Computed values

an O vacancy near the interface of amorphous Al2O3 on β-Ga2O3(-201), 6.0 Å into the β-Ga2O3 from interface 2, at a site bonded to 4 Ga | r²SCAN (remark: one site in one model; the same calculation in HSE06 missed its lab check) | E(+2/0) − EV(β-Ga2O3) 2.50 eV